The vacancy–H complex (V_O–H_i) in m-zirconia (charge -2, spin 1/2, on the O site with 4 Zr at a mean 2.21 Å, about C1 symmetry, nucleus: Zr with 6 O at 2.08 to 2.27 Å, 3.44 Å from the atom with the most spin) was studied in r2SCAN on HSE06 geometries (remark: hardly checked against measurements for such a metal; much of the isotropic part may be the PAW potential's error; the isotropic part is numerically unsure by about 3 MHz; the orbital term is left out, and may be large; the isotropic part lacks core polarization; in a test radical the isotropic part was over 25% off the all-electron value), where its ⁹¹Zr Fermi contact term A_iso equals -25.7 MHz.

A Sb dopant on a Hf site in ordered Hf0.5Zr0.5O2 (Pc) (polar orthorhombic phase, Hf and Zr in alternate (001) planes, charge -2, spin 1/2, about C1 symmetry, nucleus: Zr with 7 O at 2.08 to 2.29 Å, 3.33 Å from the atom with the most spin) was studied in DD-PBE0 on HSE06 geometries (remark: hardly checked against measurements for such a metal; this charge is never the stable one; a lower, rearranged state exists; much of the isotropic part may be the PAW potential's error; the isotropic part is numerically unsure by about 3 MHz; the orbital term is left out, and may be large; the isotropic part lacks core polarization), where its ⁹¹Zr Fermi contact term A_iso equals 43.7 MHz.